Calculated properties

B2PAs (I-42d) (-3% [110] uniaxial strain) was studied in r²SCAN, where its volume equals 12.3 Å³/atom. Within PET-OMat-S (machine-learned potential), ZrRuIrAl (F-43m) is found to have a longitudinal speed of sound in a polycrystal of 5.576 km/s, a transverse speed of sound in a polycrystal of 3.067 km/s and an elastic Debye temperature of 406.2 K.